Computed values

Task: estimate the PBEsol (partly with r²SCAN force constants) + T-matrix and Boltzmann transport result for silicon replacing zinc in rhombohedral IGZO (#160) (modeled as ordered, q = +2 defects at 1E20/cm³, no phonon scattering by electrons or holes) (remark: the same calculation in r2SCAN missed its lab check on dopants that give free carriers; the defect's scattering is probably a little low; the real, disordered material conducts heat much less well).
Answer: ⟨τ_ph-def⁻¹⟩ at 0.5 THz (IFC perturbation only) 0.075 ns⁻¹ and ⟨τ_ph-def⁻¹⟩ at 1 THz (IFC perturbation only) 1.9 ns⁻¹